ordered MgPtW1.5Mo0.5S8 (Cmm2, No. 35) by r²SCAN+rVV10 -> shear modulus 7 GPa, Young's modulus 18 GPa
YAg3Si2O7 (P63/m) by r²SCAN -> shear modulus 30 GPa, Young's modulus 82 GPa
Ti5Sn2N4 (P-6m2) by r²SCAN -> shear modulus 105 GPa, Young's modulus 260 GPa
CsSrRu2Rh2Ge2As2 (P-4m2, No. 115) by r²SCAN -> shear modulus 41 GPa, Young's modulus 101 GPa